Within harmonic transition-state theory on RPBE//rev-vdW-DF2, the reaction C2H6* → C2H5* + H* on Mo(111) is found to have a log10 of the backward rate constant in s⁻¹ (300 °C, per site at unit coverages) of 6.3 and a log10 of the reaction probability per collision from the gas (300 °C) of -9.5.

the reaction MoO2Br2* + SiCl3* → MoO2Br* + SiBrCl3* on Si-terminated tetragonal MoSi2(112) was studied in harmonic transition-state theory on r2SCAN+rVV10//rev-vdW-DF2 (remark: the same calculation in rev-vdW-DF2 missed its lab check on barriers; the surface itself rearranges; further bonds break past the saddle), where its log10 of the backward rate constant in s⁻¹ (300 °C, per site at unit coverages) equals 7.1.

Within harmonic transition-state theory on r2SCAN+rVV10//rev-vdW-DF2, SiH4* → SiH3* + H* on Si-terminated C54-TiSi2(111) with preadsorbed CH3CH(CH3)O at 4.4 nm⁻² (lateral cell area: 1.36 nm²) (remark: the same calculation in rev-vdW-DF2 missed its lab check on clean surfaces' barriers; the surface itself rearranges; an adsorbed state may be short-lived; the layer has a lower arrangement that the search missed; counts from the reactant's rearranged layer; the top may be too high, as its layer is in a higher form than the reactant's; the search may have missed a lower arrangement of the layer) is found to have a log10 of the backward rate constant in s⁻¹ (300 °C, per site at unit coverages) of 7.1.

the reaction Ru(CH2CHCH2)2(cod)* → Ru(CH2CHCH2)(CH2CCH2)(cod)* + H* on Ru(0001) (cod: 1,5-cyclooctadiene) was studied in harmonic transition-state theory on r2SCAN+rVV10//rev-vdW-DF2 (remark: the same calculation in rev-vdW-DF2 missed its lab check on barriers; a bond is so stretched that an adsorbate may be little more than its pieces; it probably has a faster way to split), where its log10 of the backward rate constant in s⁻¹ (300 °C, per site at unit coverages) equals -11.4.

Within harmonic transition-state theory on optB88-vdW//rev-vdW-DF2, HF* → F* + H* on F-precovered Rh(111) (13.9 F atoms/nm²) (lateral cell area: 1.01 nm²) (remark: the same calculation in rev-vdW-DF2 missed its lab check on clean surfaces' barriers; an adsorbed atom has sunk below the surface; the products may have a lower form, or attract) is found to have a log10 of the backward rate constant in s⁻¹ (300 °C, per site at unit coverages) of 13.1.